First-principles data

With DFT (PBEsol), we obtain for a film, in (100) orientation, of RuCoNiAl (approximately 7 Å thick) a magnetic moment of 0.61 μB per atom.
With DFT (PBEsol), we obtain for the (10-10) surface of Sc2Fe3Al (P63/mmc) (8.6 Å film) a magnetic moment of 0.75 μB per atom.